According to LC-ωPBE-D3(BJ)/SMD//B3LYP-D4, the aqueous oxidation of the Si-Si bond of SiH(OH)-SiH2 in the ring SiH(OH)(SiH2)5 (a cluster model of amorphous silicon) by HO2⁻ (stepwise oxidation mechanism, 3 additional explicit waters, etchant concentration 1 mol/L) (remark: this method missed its lab check) has a Gibbs energy of the reactant complex relative to the separated reactants (25 °C) of -9.2 kJ/mol, a Gibbs energy of the first transition state relative to the separated reactants (Si-O forms, 25 °C) of 25.5 kJ/mol, a Gibbs energy of the intermediate relative to the separated reactants (adduct, 25 °C) of 14.4 kJ/mol, a Gibbs energy of the second transition state relative to the separated reactants (Si-O forms, Si-Si breaks, O-O breaks and H transfer, 25 °C) of 44.8 kJ/mol and a Gibbs energy of the product complex relative to the separated reactants (25 °C) of -517.1 kJ/mol.
According to ωB97M-V/SMD//B3LYP-D4, the reaction of HF with ScF2(H2O)–OSc(OH)2(H2O) (model compound for Sc2O3) that cleaves the Sc–O linkage in aqueous solution (3 additional explicit H₂O, etchant at 1 mol L⁻¹, path starting with binding of the new group at the metal center) (remark: this method missed its lab check; includes the metal's uptake of water; the metal may hold too few waters; forms with a further bridge, which can be much lower, were left out) has a Gibbs energy of the reactant complex relative to the separated reactants (25 °C) of -99.2 kJ/mol, a Gibbs energy of the first transition state relative to the separated reactants (Sc-F forms, 25 °C) of -82.1 kJ/mol, a Gibbs energy of the second transition state relative to the separated reactants (Sc-O breaks, 25 °C) of -90.6 kJ/mol and a Gibbs energy of the product complex relative to the separated reactants (25 °C) of -109.3 kJ/mol.